First-principles data

Crystal, Space group, System, Method, Remark, Result
cubic Sc2O3, Ia-3, "Mg on Sc's site next to N on O's site, in its lowest form at each charge", DD-r²SCAN, not checked against measurements, "relaxation volume at charge +2, Fermi level at the top of the valence band 4.8 Å³; Ω_rel for q = +2 with EF at the conduction-band minimum 7.4 Å³"
MgO, -, "Ti–H defect pair (Ti_Mg–H_i), charge 0, spin 1/2, about Cs symmetry, nucleus: Ti with 1 H at 1.62 Å and 6 O at 2.15 to 2.18 Å, part of the defect and with the most spin", DD-PBE0 on HSE06 geometries, -, site spin magnetisation (Voronoi-cell integration) 0.902 electrons
amorphous In-Zn oxide (In:Zn = 1:5), -, "Zn atom (bonded to 4 O; 2.37 Å from the defect) at interstitial H (charge +1; as a hydroxyl; nearest metals Zn at 2.2 Å, Zn at 2.4 Å, Zn at 2.4 Å, Zn at 2.7 Å and In at 2.7 Å)", r2SCAN, "not checked against measurements; a learned potential made the glass; includes a lasting rearrangement of the glass; without the cell's charged background, about 0.2 eV higher per unit of positive charge; with the core hole its sign may differ", "Zn 1s binding energy shift in the initial-state approximation, relative to the Zn mean in the pristine film 0.08 eV; initial-state Zn 1s core-level shift (CLS) from the same atom's binding energy in the pristine structure 0.40 eV"
monoclinic ZrO2, -, "Si–O defect pair (Si_Zr–O_i), charge -2, at a 3-fold site of O, C1 symmetry, local vibrational mode: the 2nd highest of 3", HSE06 at r²SCAN's lattice, "its lab check passed, but had no case like this", "harmonic vibrational frequency (72-site supercell, single k-point) 924 cm-1"
β-Si3N4(0001) with 6.0 NH2 and 6.0 NH per nm², -, "reaction N-SiH2(NEt2)* + NH3 + NH3 → N-SiH2(NH2)* + HNEt2 + NH3 (co-reactant's ligand exchange; following N-H* + SiH2(NEt2)2 → N-SiH2(NEt2)* + HNEt2; the grafted Si is bonded to one NH of the surface), 1.50 nm² cell", rev-vdW-DF2//r²SCAN+rVV10, not checked against measurements, "coadsorption energy of both molecules in the pre-reaction state, negative when bound -0.66 eV; E_rxn (non-interacting reactants to non-interacting products) 0.13 eV; reaction energy ΔEr before product desorption, referenced to the separated reactants -0.58 eV; desorption energy of the two gas-phase products 0.72 eV"
amorphous Ga-Zn-O with Ga:Zn = 1:2, -, "O atom (bonded to 1 Ga and 2 Zn; 3.56 Å from the defect) at interstitial H (charge +1; as a hydroxyl; nearest metals Zn at 2.3 Å, Zn at 2.5 Å, Ga at 2.6 Å, Zn at 2.8 Å and Zn at 2.9 Å)", r2SCAN, such values missed their lab check; a learned potential made the glass, oxygen-17 quadrupolar coupling C_Q 4.72 MHz; ηQ 0.67
gaseous SnH(SiH3), -, name: hydrido(silyl)tin, binary-encounter-Bethe (BEB) theory on G0W0 levels//ωB97X-D3(BJ), not checked against measurements, "σ_ion (total, electron impact, 70 eV) 10.2 Å²; σ_ion (total, electron impact, 100 eV) 9.12 Å²; σ_ion (total, electron impact, 200 eV) 6.44 Å²; σ_ion (total, electron impact, 500 eV) 3.46 Å²; σ_ion (total, electron impact, 1000 eV) 2.02 Å²"
F on O's site in amorphous InGaZnO4 (cooled at 270 K/ps), -, "at an O site originally bonded to Ga at 1.88 Å, In at 2.18 Å, Ga at 2.22 Å, In at 2.30 Å, Fermi level at the conduction band minimum, against ½F2 and ½O2", DD-PBE0, a learned potential made the glass; not checked against measurements; one site in one model; may include the glass's own relaxation; includes a lasting rearrangement of the glass, formation energy at charge -1 -0.89 eV
Si, #227, "Be substituting for Si at the 30° Shockley partial, Burgers vector 1/6⟨112⟩, line along ⟨110⟩, glide plane (111), core structure: glide set, with its core atoms paired along the line, one defect per 15.4 Å of line", r2SCAN, this method missed its lab check, "segregation energy from the bulk (charge state -2) to the dislocation core (charge state -1), Fermi level at mid-gap, sign chosen so that positive means attraction 0.44 eV; dislocation binding energy of the defect with charge 0, positive if attractive 0.74 eV; dislocation binding energy of the defect with charge -1, positive if attractive 0.54 eV; dislocation binding energy of the defect with charge -2, positive if attractive 0.20 eV"
"a-Si:H (10% H, H12Si108 cell)", -, "reaction Si-Si + H2S → Si-SH + H-Si of one molecule with one Si-Si bond, d(Si–Si) = 2.29 Å for a single typical bond, attacked Si: 1 H, 3 Si, leaving Si: 4 Si at 103/113/123° to the bond", transition-state theory on r²SCAN+rVV10, not checked against measurements; a learned potential made the glass; the attacked bond doesn't fully break; no tunnelling or back reaction, "log₁₀(k0/s⁻¹) at 25 °C, with the zero-point term absorbed into the prefactor k0 14.6; log10 rate coefficient (s⁻¹, molecule already at the bond, 400 °C) 2.6; log₁₀(k0/s⁻¹) at 400 °C, with the zero-point term absorbed into the prefactor k0 13.4; log10 rate coefficient (s⁻¹, molecule already at the bond, 900 °C) 6.9; log₁₀(k0/s⁻¹) at 900 °C, with the zero-point term absorbed into the prefactor k0 13.1"
reaction Ru(C2H5)Cp(CO)2* → Ru(C2H5)Cp(CO)* + CO* on Ru(0001) precovered with 7.5 CO per nm², -, cell cross-section 1.59 nm^2, harmonic transition-state theory on RPBE//rev-vdW-DF2, "may be too fast, as any rise to the separated fragments isn't counted", "log10 of the reactive sticking probability at 300 °C, assuming no blocking by the layer -24.1"
3C-SiC, -, "Au on the Si site, 3C polytype, charge +1, spin 1, about C1 symmetry, nucleus: C with 3 Si at 1.86 to 1.87 Å and 1 Au at 2.12 Å, with the most spin", HSE06, the ground state is unsure, smallest-magnitude principal component of the carbon-13 HFC tensor -0.17 MHz; principal ¹³C hyperfine coupling constant of intermediate magnitude 4.02 MHz; principal ¹³C hyperfine coupling constant of largest magnitude 54.2 MHz; core-polarization contribution to the ¹³C isotropic hyperfine coupling constant -22.1 MHz